First-principles data

transition-state theory on PBEsol with r2SCAN+rVV10's prefactor run on single Ag adatom at a close-packed step on Ag(100) (remark: the same calculation in r2SCAN+rVV10 missed its lab check on barriers) finished: terrace diffusion hop rate per path at 25 °C = 1900 s⁻¹, terrace diffusion hop rate per path at 100 °C = 130000 s⁻¹, terrace diffusion hop rate per path at 250 °C = 1.6e+07 s⁻¹, terrace diffusion hop rate per path at 400 °C = 2.3e+08 s⁻¹
PBE0-D3(BJ) on r2SCAN+rVV10 geometries run on HfSiO4 in the amorphous state, one Kr atom, at one cell's lowest site, centred 2.97 Å from the nearest atom of the undisturbed glass, closest contact Kr to O 3.08 Å (remark: not checked against measurements; a learned potential made the glass) finished: insertion energy (from the gas phase, negative when bound) = -0.19 eV
RPBE + harmonic transition-state theory on rescaled rev-vdW-DF2 geometries and vibrations run on outward H diffusion at the Si-terminated (112) surface of tetragonal WSi2, the most weakly bound atom of an adsorbed layer of 9.7 H atoms/nm² (8 per cell), with the others left on the surface, from its most stable site up to 2.15 Å deep to that on the surface, no tunneling (remark: not checked against measurements) finished: lg(k/s⁻¹) at 200 °C = 8.3, lg(k/s⁻¹) at 300 °C = 9.1, lg(k/s⁻¹) at 400 °C = 9.7
HSE06 on r2SCAN geometries run on a-InGaZnO4 model prepared by cooling at 270 K/ps, Zn atom (with a share of the trapped electrons; neighbours O at 1.96, 2.10 and 2.49 Å; nearest metal Ga at 2.60 Å; 2.11 Å from the defect) at an O vacancy holding one H (charge -1; as H on metal; the missing O was bonded to 2 In and 2 Zn; nearest metals Zn at 1.8 Å, In at 2.1 Å, Zn at 2.1 Å, In at 2.4 Å and Ga at 3.3 Å) (remark: such values missed their lab check; a learned potential made the glass; it may ionize in a larger cell; metals trap two of the electrons, and in HSE06 such forms are almost never as stable as charge +1) finished: QCC C_Q for Zn-67 = 29.3 MHz, EFG asymmetry parameter η = 0.82